First-principles data

Mn2Rh2CoIrSi2 in P-4m2 | optPBE-vdW (remark: doubtful: it includes the strain energy of another functional's geometry) | mixing energy relative to MnRhCoSi and MnRhIrSi in the F-43m structure: 2.034 meV atom⁻¹